{"formula": "wurtzite GaN with Lu on 8.33% of the cation sites", "case": "(0001) film at 0% biaxial strain, one quasi-random Ga44Lu4N48 cell, single domain", "xc": "PBEsol", "remark": "not checked against measurements", "stress-form piezoelectric constant (e33) [C/m2]": 0.98, "stress-form piezoelectric constant (e31) [C/m2]": -0.47, "stress-form piezoelectric constant (e15) [C/m2]": -0.28, "effective e31 of a clamped film [C/m2]": -0.78}
{"formula": "bare W(110) surface", "case": "reaction SiH(NMe2)3 → SiH(NMe2)2* + NMe2* (SiH(NMe2)3 = tris(dimethylamino)silane) at a full inhibitor layer of butanethiol (bound by BuSH → C4H9* + S* + ½ H2; 2.7 per nm²), in-plane cell area 1.48 nm²", "xc": "optB88-vdW//r²SCAN+rVV10", "remark": "not checked against measurements; an unconfirmed saddle; the inhibitors move aside, over an unknown barrier", "ΔE‡ relative to the separated reactants [eV]": 1.09, "activation energy from the adsorbed state [eV]": 2.18, "ΔETS, inhibited minus uninhibited surface, each at its best site [eV]": 2.71}
{"formula": "bare anatase TiO2(101)", "case": "ordered monolayer of the thiol C12H10S (R-SH → RS* + H*, R = biphenyl-4-yl, H* on a surface anion), 3.45 molecules per nm², 2 per cell", "xc": "optB88-vdW on rev-vdW-DF2 geometries", "remark": "not checked against measurements; protons moved, so the layer isn't quite the equation's product", "per-molecule reaction energy ΔEr (from the uncoated surface and gaseous reactant, ΔEr < 0 favorable) [eV]": -1.61}
{"formula": "β-ZrF4(100)", "case": "reaction Zr(OCH3)2* + 2 F* → Zr vacancy + ZrF2(OCH3)2(g) at a top Zr atom (originally bonded to 6 F), 1.54 nm² cell", "xc": "RPBE//r²SCAN+rVV10", "remark": "not checked against measurements; a state may be metastable", "desorption energy of the etching product [eV]": 0.86}
{"formula": "gas-phase ion-pair formation e⁻ + Ni(CO)2(PMe3) → Ni(CO)2⁻ + PMe3⁺ + e⁻", "xc": "ωB97M-V//ωB97X-D3(BJ)", "remark": "not checked against measurements; the double hybrid and the other functionals disagree", "thermodynamic threshold (T = 0 K) [eV]": 8.80}
{"formula": "3C-silicon carbide", "case": "substitutional Bi impurity at the C site, defects of charge +1 at 1×10²⁰ cm⁻³, 300 K, single-mode relaxation time approximation, no scattering by free electrons or holes", "xc": "r²SCAN + T-matrix and Boltzmann transport", "remark": "this method missed its lab check on dopants that give free carriers; the defect's scattering is probably a little low", "frequency below which phonons contribute 50% of κL [THz]": 5.9, "phonon MFP at 50% thermal conductivity accumulation [nm]": 110}
{"formula": "Sr-site-substituted SrTiO3 in the perovskite structure (4 Ca per 8 f.u.)", "case": "one special quasirandom structure, (110) film biaxially strained by 0%, Pm phase, pseudocubic a ≤ b", "xc": "PBEsol on r²SCAN+rVV10 geometries", "remark": "not checked against measurements; for one orientation of the dopants", "mean Z*aa(Sr) [e]": 2.53, "average Born dynamical charge of Sr along b [e]": 2.65, "mean Sr Born charge Z* parallel to the c axis [e]": 2.48, "mean Z*aa(Ca) [e]": 2.52, "average Born dynamical charge of Ca along b [e]": 2.48, "mean Ca Born charge Z* parallel to the c axis [e]": 2.58}
{"formula": "a-Ga-Zn-O (cation ratio Ga:Zn = 5:1)", "case": "O atom (bonded to 2 Ga and 1 Zn; 2.60 Å from the defect) at an O vacancy holding one H (charge +1; as H on metal; the missing O was bonded to 3 Ga; nearest metals Ga at 2.0 Å, Ga at 2.4 Å, Ga at 2.5 Å, Ga at 3.1 Å and Zn at 3.5 Å)", "xc": "HSE06 on r²SCAN geometries", "remark": "such values missed their lab check; a learned potential made the glass", "¹⁷O QCC (C_Q) [MHz]": 2.51}
{"formula": "boundary in a bicrystal of MnP-type NiSi twinned on (211)", "xc": "LAK + Landauer transport", "remark": "the same calculation in r2SCAN missed its lab check on pure metals' clean boundaries", "areal resistance [fΩ m²]": 1.55, "mean probability of electron backscattering at the interface [%]": 49.1, "areal Landauer conductance [×10¹⁵ S/m²]": 0.3158}
{"formula": "BaTiO3", "sg": "P4mm", "case": "tetragonal perovskite structure, in tension along [100], other stresses relaxed", "xc": "RPBE", "remark": "the same calculation in r2SCAN missed its lab check; in r2SCAN the structure is unstable, or nearly so, even before it's strained; earlier instabilities weren't tested", "ideal tensile strength (first maximum of the true stress) [GPa]": 15.8}
{"formula": "hydrolytic cleavage of the scandium–oxygen bond of the Sc2O3 model compound Sc(OH)2(H2O)-OSc(OH)2(H2O) by H2O in an aqueous medium", "case": "3 extra explicit H2O, pure water, hydrolysis reaction", "xc": "ωB97M-V/C-PCM//B3LYP-D4", "remark": "this method missed its lab check; the change with temperature is unreliable; the metal has fewer neighbors than in many solids, so may react far more easily than its film; the metal may hold too few waters; ωB97M-V's barriers on metals are below measured ones; forms with a further bridge, which can be much lower, were left out", "log10 of the Eyring rate constant per bond (s⁻¹) in pure water at 80 °C": 5.7, "log10 of the Eyring rate constant per bond (s⁻¹) in pure water at 160 °C": 6.9}
{"formula": "an isolated pair of neutral Mn and Se atoms", "case": "lowest electronic state found, classical scattering by the repulsive part of the potential, by centre-of-mass energy", "xc": "scalar-relativistic r²SCAN", "remark": "not checked against measurements", "diffusion cross-section Q⁽¹⁾ at E = 100 eV [Å²]": 3.77, "diffusion cross-section Q⁽¹⁾ at E = 300 eV [Å²]": 2.34, "diffusion cross-section Q⁽¹⁾ at E = 1000 eV [Å²]": 1.22, "diffusion cross-section Q⁽¹⁾ at E = 3000 eV [Å²]": 0.610}
{"formula": "adsorbate-free Si(001)-(2×1)", "case": "reaction Pb (adatom) + Si (top layer) → Pb (top layer) + Si (adatom) (incorporation of an adatom), in-plane supercell area 2.36 nm²", "xc": "r²SCAN+rVV10", "d_avg(Pb–host) for the Pb adatom's bonds [Å]": 2.83, "⟨r⟩ of the Pb–host bonds with Pb embedded in the topmost layer [Å]": 2.78}
{"formula": "titanium trialuminide (Al3Ti)", "sg": "I4/mmm, #139", "case": "substitutional Ru impurity at the Ti site, TiAl3 prototype, Pearson symbol tI8", "xc": "LAK + defect scattering theory", "remark": "not checked against measurements", "orientationally averaged specific residual resistivity (dilute limit) [μΩ cm per at.%]": 33.6}
{"formula": "H atom adsorbed on Ir(111) at a Si precoverage of 15.5 nm⁻²", "case": "slab cell with a surface area of 1.61 nm²", "xc": "rev-vdW-DF2", "nearest surface Si distance from adsorbate H [Å]": 1.49}
{"formula": "Si(100)-(2×1), with one H on each dimer atom", "case": "Sn atom (in C6H18N3Sn; bonded to 3 N, and to Si of the surface) of reacted Sn(NMe2)4 (split into C6H18N3Sn (on Si) and C2H6N (on Si)), coverage 0.85 per nm²", "xc": "r²SCAN ΔSCF on r²SCAN+rVV10 geometries", "remark": "its lab check passed, but had no case like this; its calibration, in a metal, may not carry over; other products may be lower", "Sn 3d5/2 XPS binding energy referred to the vacuum level of the surface before adsorption and calibrated to a single measured peak [eV]": 490.41}
{"formula": "the asymmetric 35.4° grain boundary (1 -4 1)/(-11 -4 5) (Σ27) in fcc Al", "xc": "r2SCAN", "excess volume divided by interface area, δV [Å]": 0.52, "min. Al-Al interatomic distance, d_min [Å]": 2.55}
{"formula": "Ta vacancy in a stack of amorphous HfO2 between TaN(001) electrodes with 4.8 more O per nm²", "case": "outermost electrode layer at interface 1, site coordinated by 5 N + 1 O, 8.0×10¹³ cm⁻²", "xc": "LAK", "remark": "one site in one model; includes a wider rearrangement of the stack; only its sign was checked against measurements", "change in electron barrier height, ΔΦB,n (positive = higher EWF) [eV]": 0.16}
{"formula": "gaseous ZnMe(SH)", "case": "name: methyl(sulfanyl)zinc", "xc": "PBE0-D3(BJ)//ωB97X-D3(BJ)", "remark": "not checked against measurements", "vertical ionization potential [eV]": 9.41, "IP_ad [eV]": 9.25, "electron affinity E(optimized neutral) − E(optimized anion) [eV]": 0.08, "anion VDE [eV]": 0.94}
{"formula": "gas-phase dissociative electron attachment e⁻ + BCl2(NEt2) → BCl2 + NEt2⁻", "xc": "PBE0-D3(BJ)//ωB97X-D3(BJ)", "remark": "not checked against measurements", "thermodynamic threshold (T = 0 K) [eV]": 4.59}
{"formula": "BH3* → BH2* + H* on Mo(110) precovered with 23.2 B/nm²", "case": "slab cell with a surface area of 1.12 nm²", "xc": "harmonic transition-state theory on optB88-vdW//rev-vdW-DF2", "remark": "the same calculation in rev-vdW-DF2 missed its lab check on clean surfaces' barriers; an adsorbed state may be short-lived", "log10 of the backward rate constant in site⁻¹ s⁻¹ at 300 °C and unit coverages": 8.8}
{"formula": "amorphous 2:1:2 indium-gallium-zinc oxide", "case": "In atom (bonded to 6 O; 3.63 Å from the defect) at interstitial H (charge -1; as H on metal; nearest metals Zn at 1.6 Å, Ga at 1.8 Å, In at 3.0 Å, Zn at 3.5 Å and In at 3.5 Å)", "xc": "HSE06 on r²SCAN geometries", "remark": "such values missed their lab check, which had only other elements; a learned potential made the glass; usually not the lowest form at this charge; includes a lasting rearrangement of the glass; the sign means little, as η is near 1", "¹¹⁵In NMR quadrupolar coupling parameter C_Q [MHz]": 162}
{"formula": "gas-phase dissociative ionization e⁻ + Ta(tBu)F4 → Ta(tBu)F3⁺ (rearranged) + F + 2 e⁻", "xc": "B2GP-PLYP-D3(BJ)//ωB97X-D3(BJ)", "remark": "not checked against measurements", "thermodynamic threshold (T = 0 K) [eV]": 12.56}
{"formula": "amorphous 1:4:1 indium-gallium-zinc oxide", "case": "Ga atom (bonded to 5 O; 3.67 Å from the defect) at an O vacancy holding two H (charge 0; as two H on metals; the missing O was bonded to 1 In and 2 Ga; nearest metals Ga at 2.1 Å, Ga at 2.4 Å, In at 2.5 Å, Ga at 2.9 Å and Ga at 3.3 Å)", "xc": "LAK on r²SCAN geometries", "remark": "such values missed their lab check; a learned potential made the glass", "C_Q (e²qQ/h) of ⁷¹Ga [MHz]": -12.8}
{"formula": "hydroxylated m-ZrO2(-111) with 4.5 bridging OH/nm²", "case": "bis(ethylcyclopentadienyl)ruthenium adsorbed on a full inhibitor layer of aniline (bound by aniline + OH* → C6H6N* + H2O; 2.3 per nm²), A = 1.33 nm², P = 10 Pa", "xc": "transition-state theory on optB88-vdW//r²SCAN+rVV10", "remark": "not checked against measurements; with estimated vibrations", "log10(θ) at adsorption-desorption equilibrium for the intact molecule, 250 °C, reactions ignored": -3.5}
{"formula": "AlH(CH3)Cl···BH2CH3 product complex formed by gas-phase ligand exchange between Al(CH3)2Cl and BH3", "case": "multiplicity: singlet", "xc": "PBE0-D3(BJ)//ωB97X-D3(BJ)", "remark": "not checked against measurements", "H(298 K) − ΣH(free reactants, 298 K) [kJ mol⁻¹]": -158.9}
{"formula": "aqueous deprotonation with ligand loss [Fe(C4H4O6)(H2O)4]⁺ → [Fe(C4H3O6)(H2O)3] + H2O + H⁺", "case": "ligand, in any protonation state: L-tartrate", "xc": "PBE0-D3(BJ)/SMD//B3LYP-D4 with no outer waters and a literature proton hydration energy", "remark": "the same calculation in ωB97M-V/SMD missed its lab check; the method's mean absolute error on like measurements is 4.1 log units", "pKa (25 °C)": 0.5}
{"formula": "Al(CH3)2BrCl* + TaBr4* → Ta(CH3)Br4* + Al(CH3)BrCl* on Al3Ta(110) (Al termination)", "xc": "RPBE//rev-vdW-DF2", "remark": "only an estimate, as no saddle converged", "activation barrier from reactants adsorbed at infinite separation [eV]": 2.44}
{"formula": "methylated amorphous SiO2 with 2.8 Si-CH3/nm² and 1.4 OH/nm² (model of SiOCH)", "case": "reaction acetone → C3H6O(CH3)* (in which the surface's Si-C bond parts, with what it took from the surface in brackets), A = 1.45 nm², P = 10 Pa", "xc": "transition-state theory on optB88-vdW//r²SCAN+rVV10", "remark": "r2SCAN+rVV10 missed its lab check on sticking probabilities; one patch of a glass that a learned potential made; the slab may have a lower form; with estimated vibrations", "base-10 logarithm of the per-site net rate in s⁻¹ at 150 °C, assuming no competing reactions": -26.2, "base-10 logarithm of the per-site net rate in s⁻¹ at 250 °C, assuming no competing reactions": -21.3, "base-10 logarithm of the per-site net rate in s⁻¹ at 350 °C, assuming no competing reactions": -17.9, "base-10 logarithm of the per-site net rate in s⁻¹ at 450 °C, assuming no competing reactions": -15.5}
{"formula": "TiN(001)/m-HfO2(010)/TiN(001) stack with 3.7 extra O atoms per nm²", "case": "mean line of the regular O atoms 3 to 5.5 Å from the metal in the monoclinic HfO2(010) in a stack", "xc": "LAK ΔSCF on r²SCAN geometries", "remark": "one small model of the interface; the oxide's binding energies are probably too high", "XPS binding energy of O 1s with respect to the Fermi level, calibrated to a single experimental line [eV]": 530.89}
{"formula": "bare Ru(0001) surface", "case": "tricarbonyl(1,3-cyclohexadiene)ruthenium adsorbed on a full inhibitor layer of butanethiol (bound by BuSH → C4H9S* + ½ H2; 5.7 per nm²), less one molecule per cell,, A = 1.57 nm², P = 10 Pa", "xc": "transition-state theory on rev-vdW-DF2//r²SCAN+rVV10", "remark": "not checked against measurements; with estimated vibrations", "log10(θ) at adsorption-desorption equilibrium for the intact molecule, 250 °C, reactions ignored": -11.2}
{"formula": "gas-phase dissociative electron attachment e⁻ + Rh(EtCp)(CO)2 → Rh(EtCp)(CO)⁻ + CO", "xc": "ωB97M-V//ωB97X-D3(BJ)", "remark": "not checked against measurements", "thermodynamic threshold (T = 0 K) [eV]": 0.71}